Computed values

We ran r2SCAN ΔSCF on r2SCAN+rVV10 geometries on a C atom (in C5MoO5; bonded to O and Mo, and to N of the surface; C-O 1.27 Å, C-Mo 2.06 Å, C-surface N 1.44 Å) of reacted Mo(CO)6 (split into C5MoO5 (on N and Si) and CO (on N and Si)) on bare β-Si3N4(0001) (coverage 0.67 per nm²) (remark: its lab check passed, but had no case like this; the surface is metastable, as it has a lower form; other products may be lower; less sure, as electrons probably drifted into a level that the hole pulls down) and found that its core-level C 1s binding energy (from the vacuum level of the adsorbate-free surface, calibrated to one measured line) is 292.66 eV.